Lu2Sc2C3 in I213 / HSE / calculated E_g 1.15 eV
TaAlPb₂O₆ in Fm3̄m, cubic / HSE / heat of formation -2.23 eV/atom
FeMn₂KO₆ in P3̄1m, trigonal / r2SCAN+U (remark: the magnetic order is undecided) / maximum atomic magnetic moment μ_max 3.94 μB / volume magnetization μ_0M 0.08 T / energy of the lowest non-ferromagnetic order relative to the ferromagnetic state -41 meV per magnetic atom
InMg₂PSe₂ in P3m1, trigonal / r2SCAN+rVV10 / modulus of elasticity in shear 21 GPa / Young's modulus of elasticity 57 GPa
HBO2 in P21/c / r²SCAN / D_calc 2.05 g/cm^3 / formation energy with respect to competing phases -11 meV/atom / E_coh 5.56 eV/atom; vs experiment: density 2.044 g/cm³ (β (monoclinic))
InCd₂NaS₄ in I4̄2m, tetragonal / r²SCAN / heat of formation -0.93 eV/atom
NbLaO₄ in P2₁, monoclinic / r²SCAN / D_calc 5.96 g/cm^3 / formation energy with respect to competing phases 31 meV/atom / E_coh 7.01 eV/atom; vs experiment: NbLaO4 (monoclinic, C2/c): density 5.906 g/cm³ (powder, X-ray density, XRD unit cell)
Sc₂CF₂ in P3̄m1, trigonal / r²SCAN / net magnetization 0.00 μ_B/atom
AgVS2 in P63/mmc / r2SCAN+rVV10 / maximum atomic magnetic moment μ_max 0.75 μB / volume magnetization μ_0M 0.00 T / energy of the lowest non-ferromagnetic order relative to the ferromagnetic state -17 meV per magnetic atom
Be₂W₂C₃ in P6₃/mmc, hexagonal / HSE / D_calc 11.61 g/cm^3 / formation energy with respect to competing phases 13 meV/atom
In₆AsP₅ in P31m, trigonal / r2SCAN+rVV10 / calculated E_g 0.96 eV
AuRb in Fm3̄m, cubic / an independent-particle absorption spectrum (r2SCAN, shifted to HSE06's gap) / calculated absorption onset relative to the band gap 0.00 eV / 589 nm birefringence 0.000 / refractive index at a wavelength of 589 nm 2.36